## AgBiIn [Immm]
r2SCAN+rVV10 results
Ag 4d projected DOS at the Fermi level (states/eV per Ag atom): 0.063
In 5s projected DOS at the Fermi level (states/eV per In atom): 0.18
In 5p projected DOS at the Fermi level (states/eV per In atom): 0.25
Bi 6s projected DOS at the Fermi level (states/eV per Bi atom): 0.028
Bi 6p projected DOS at the Fermi level (states/eV per Bi atom): 0.62

## Fr2RbZnF6 [Fm-3m]
r2SCAN meta-GGA results
interband ε2 at 3 eV: 0.04
interband ε2 at 5 eV: 0.00